{"formula": "rhombohedral cesium copper ruthenium oxide CsCuRu₂O₈", "sg": "R3̄", "xc": "r2SCAN+U", "average volume per atom [Å³ per atom]": 16.9}
{"formula": "rhombohedral H1 I1 Te1 Th1", "sg": "R3m", "xc": "hybrid DFT (HSE06)", "calculated electronic band gap [eV]": 2.57}
{"formula": "rhombohedral sodium cerium uranium selenide Na₃CeU₃Se₈", "sg": "R3̄m", "xc": "r2SCAN+rVV10", "average volume per atom [Å³ per atom]": 28.0}
{"formula": "monoclinic scandium palladium antimonide ScPd₆Sb₂", "sg": "C2/m", "case": "121Sb nuclear gamma resonance (NGR) spectrum", "xc": "DFT (r2SCAN)", "Sb Mössbauer isomer shift with respect to InSb [mm/s]": 1.63, "Mössbauer quadrupole coupling of antimony [mm/s]": 2.52, "electric field gradient Vzz at Sb [×10²¹ V/m²]": 5.76, "Sb-site field-gradient asymmetry parameter": 1}
{"formula": "monoclinic silver platinum fluoride Ag₂PtF₈", "sg": "C2/m", "xc": "DFT (r2SCAN)", "formation energy per atom [eV per atom]": -1.40}
{"formula": "ilmenite-type ZnGeO₃", "xc": "DFT (r2SCAN)", "electric field gradient Vzz at Zn [×10²¹ V/m²]": 3.50, "Zn-site field-gradient asymmetry parameter": 0.00, "Zn NQCC (absolute value) [MHz]": 10.3, "highest Zn NQR frequency [MHz]": 3.10, "electric field gradient Vzz at Ge [×10²¹ V/m²]": 1.82, "Ge-site field-gradient asymmetry parameter": 0.00}
{"formula": "monoclinic silver chromium chloride Ag₅Cr₂Cl₁₂", "sg": "C2/m", "xc": "r2SCAN+U", "intraband plasma frequency [eV]": 1.34, "RMS Fermi velocity [×10⁵ m/s]": 4.40, "λ × ρ0 [×10⁻¹⁶ Ω m²]": 119, "smallest intraband plasma frequency [eV]": 0.09, "Drude plasma energy (maximum over directions) [eV]": 2.30, "resistivity × MFP along the best axis [×10⁻¹⁶ Ω m²]": 40.6}
{"formula": "triclinic C₂₂H₃₂NiO₄P₂S₄", "sg": "P1̄", "xc": "r2SCAN + spin-orbit coupling", "valence-band split-off energy [eV]": 0.17, "spin splitting of the valence band [meV]": 0.00, "k-linear spin-splitting coefficient of the valence band [eV Å]": 0.00, "spin splitting of the conduction band [meV]": 0.00, "spin-splitting parameter α of the conduction band [eV Å]": 0.00}